Calculated properties

At the DFT (r2SCAN) level, Zr₂Na₂O₅ (space group C2/c) shows a computed VBM–CBM gap of 4.43 eV.
According to hybrid DFT (HSE06), AuRbSe (space group Pmma) has a computed VBM–CBM gap of 2.40 eV.
At the DFT (r2SCAN) level, Ir₂Ba (space group Fd3̄m) shows a computed VBM–CBM gap of 0.00 eV.
According to an optimally tuned hybrid with spin-orbit coupling, NaHSe (space group Cc) has a computed VBM–CBM gap of 5.63 eV.